Computed values

## AlAs, substitutional Rh impurity at the Al site
DFT-r2SCAN results
distance from the Rh atom to its nearest neighbour, As (charge +2): 2.40 Å
displacement of the Rh atom from the lattice site (charge +2): 0.07 Å
distance from the Rh atom to its nearest neighbour, As (charge +1): 2.41 Å
displacement of the Rh atom from the lattice site (charge +1): 0.03 Å

## zinc-blende GaAs [F-43m], Rh on Ga's site
DFT-r2SCAN results
remark: this charge state isn't settled
distance from the Rh atom to its nearest neighbour, As (charge -2): 2.37 Å
displacement of the Rh atom from the lattice site (charge -2): 0.19 Å